Computed values

monoclinic HfO2 [P21/c], C on O's site next to Sr on Hf's site, charge +2, at a 3-fold site of O, C1 symmetry, atom: the defect's C, with 2 O and 2 Hf as neighbours by r2SCAN meta-GGA => maximum eigenvalue of the atom's 3×3 on-site Hessian block (all other atoms frozen) 52.5 eV/Å², second-largest eigenvalue of the single-atom Hessian (all other atoms frozen) 37.0 eV/Å², self-force constant along the softest principal axis with the rest of the lattice frozen 14.4 eV/Å²